Formula & System & Theory & Remark & Result \\
\hline
amorphous HfO2 with 6.7 OH per nm² & Hf atom (in C7H11HfN; bonded to N and 5 C, and to 3 O of the surface) of the adsorbed product of the step O-H* + O-Hf(C5H5)(NMe2)2* → (O)2Hf(C5H5)(NMe2)* + HNMe2 (earlier: HfCp(NMe2)3 binds at O-H and loses NMe2 as HNMe2), coverage 0.84 per nm² & HSE06 ΔSCF on r2SCAN+rVV10 geometries & its lab check passed, but had no case like this; one small patch, and a learned potential made the glass; the product may have lower forms; less sure for a transition metal in a compound & E_B(Hf 4f7/2) − E_B(substrate Hf 4f7/2) 0.03 eV \\
clean (0001) surface of ruthenium & Hf atom (bonded to 4 N, and to 2 Ru of the surface) of intact adsorbed Hf(NEt2)4, adsorbed at a surface density of 0.63 × 10¹⁴ per cm² & r2SCAN ΔSCF on r2SCAN+rVV10 geometries & not checked against measurements; less sure for a transition metal in a compound & core-level Hf 4f7/2 binding-energy shift (relative to Hf bonded to 4 N in gaseous Hf(NEt2)4, after adding the adsorbate-free surface's work function) 0.29 eV; initial-state part of the Hf 4f7/2 shift (relative to Hf bonded to 4 N in gaseous Hf(NEt2)4, after adding the adsorbate-free surface's work function) 2.52 eV; final-state (screening) part of the Hf 4f7/2 shift (relative to Hf bonded to 4 N in gaseous Hf(NEt2)4, after adding the adsorbate-free surface's work function) -2.23 eV \\